Simulation summary

compound  symmetry  case  method  remark  result
PtTa2S6  #12  P on the S site (P_S) (site 1 of 3), site fraction 1/18  r2SCAN+D3(BJ)  -  lattice constant a 11.89 Å; lattice constant b 3.250 Å; lattice constant c 9.974 Å; mean distance from the doped site to its 3 nearest neighbours 2.483 Å; change in volume per atom -0.389 %
HfTaS2Se2  Cm  sheet, 2 layers  optB88-vdW  -  density of states within about 0.2 eV of the Fermi level 0.387 states/eV per atom
In2GaAs3  Pm  C substituting for As (site 3 of 6), 1 in 12  MACE-MPA-0 (machine-learned potential)  -  substitution energy 2.64 eV
ZnTa2O6  P42/mnm  Ca substituting for Ta, 1 in 8  r²SCAN  doubtful: the moment doesn't fit the electron count, so bands are partly filled on this k-mesh  net spin moment of the cell 2.342 μB; largest spin moment on one atom 0.428 μB
La2Ru2CGe2  C2/m  B substituting for C, 1 in 4  rev-vdW-DF2  -  density of states within about 0.4 eV of the Fermi level 0.501 states/eV per atom
Ru10CuRh5Pt4  #8  middle one of the dopant pairs  HSE  -  density of states within about 0.4 eV of the Fermi level 0.850 states/eV per atom
Ba3ScFe2O9  #164  neutral O vacancy defect (Vac_O) (next to 1 Fe), 30-atom supercell  HSE12s  -  net spin moment of the cell 16 μB; largest spin moment on one atom 4.035 μB
LiCuGa2Se4  #121  -  GGA-PBEsol  -  hole mass (harmonic mean over directions) 0.298 m_e
Nb2Si25C27  #44  near configuration  HSE  -  theoretical widest gap near the Fermi level 1.609 eV; theoretical gap between filled and empty levels 0.640 eV
ordered Hf0.5Zr0.5Zn2  -  (100)-oriented slab, ~8 Å thick ({11-20} of the parent hexagonal lattice), outermost Zn replaced by Cd  optB88-vdW  -  work function 4.50 eV
FePt3Ga  C2/c  (001) surface, 4.4 Å film  PBEsol+DMFT  -  largest lasting moment of a d shell in the paramagnet 2.983 μB; largest instantaneous moment of a d shell 3.108 μB
InAl2B2As5  #160  -  HSE  -  theoretical widest gap near the Fermi level 0.216 eV; theoretical gap between filled and empty levels 0.216 eV
ZrAuZn2  #216  neutral Zn vacancy defect (Vac_Zn) (next to 4 Zn and 4 Zr), 32-atom supercell, referenced to the pure elements  SevenNet-l3i5 (machine-learned potential)  -  defect formation energy -0.28 eV
Sc2PdGa3  P63/mmc  (10-10) surface, 4.6 Å film  r²SCAN  -  surface energy 1.27 J/m2
Nb2TaW6  C2/m  -  r2SCAN+D3(BJ)  doubtful: it includes the strain energy of another functional's geometry  energy of formation -0.07 eV/atom
Sc3SeTe2  #12  -  r²SCAN  -  lattice constant a 7.007 Å; lattice constant b 12.38 Å; lattice constant c 4.072 Å; density 5.416 g/cm³; mean distance to the nearest neighbour 2.766 Å; mean distance from Te to its 6 nearest neighbours 2.982 Å
SrScAgSSe2  #63  neutral Se-on-Ag antisite (Se_Ag), 36-atom supercell  GGA-PBEsol  -  net spin moment of the cell 0.944 μB; largest spin moment on one atom 0.163 μB
Ta6VC7  #166  -  r²SCAN  -  lattice constant a 3.135 Å; lattice constant c 53.40 Å
LaScPd6  #123  neutral Pd vacancy defect (Vac_Pd) (next to 8 Pd and 4 Sc), 32-atom supercell  r2SCAN+SOC  -  density of states within about 0.4 eV of the Fermi level 0.344 states/eV per atom
Al2S2Se  #12  -  r2SCAN+D3(BJ)  -  energy of formation -1.17 eV/atom
Cs4H2FBr  #47  -  LDA  -  volume 32.3 Å³/atom
La8Ge3Se5  #166  Cl on the Se site (Cl_Se) (site 1 of 3), site fraction 1/10  r²SCAN  -  substitution energy 0.57 eV
Ti2Ge  I4/mmm  (001) surface, 21.4 Å film  LDA (VWN)  -  density of states within about 0.2 eV of the Fermi level 1.122 states/eV per atom
HfRu3C  #221  Sc on the Hf site (Sc_Hf), site fraction 1/8  r²SCAN  -  substitution energy 0.10 eV